Calculated properties

At the r2SCAN meta-GGA level, BaNiSn (C2/m) (remark: metallic, and in good metals electrons carry most of the heat) shows a bulk over shear modulus of 1.53, a longitudinal sound speed of 3.03 km/s, a transverse sound speed of 1.79 km/s, a mean sound speed of 1.99 km/s, a Debye temperature of 195 K and a minimum lattice thermal conductivity of 0.40 W/(m K).